Crystal & Case & Method & Remark & Added-N formation energy with N2 at 0 K as reference, no corrections [eV] \\
\hline
a shorted capacitor of wurtzite Al0.67Sc0.33N (0001) between Ti-ended TiN(111) electrodes & 8 cation planes thick, ordered alloy with zigzag chains of the rarer cation, rock-salt TiN strained to fit the film, abrupt single-domain model, polarized from bottom to top, with one added N atom in the layer of cation plane 6 from the bottom, one per 55 Å², neutral cell & PBEsol on r2SCAN+rVV10 geometries & not checked against measurements; the electrode is strained by up to 5.6% & 2.31 \\